r2SCAN predicts that Bi at the Σ5 symmetric tilt grain boundary on the (310) plane with [001] tilt axis in fcc Au (solute on the most highly compressed Au site, 0.54 nm² of boundary per solute atom) (remark: this method missed its lab check) has a segregation energy from a substitutional site in bulk Au (negative if bound) of 0.02 eV.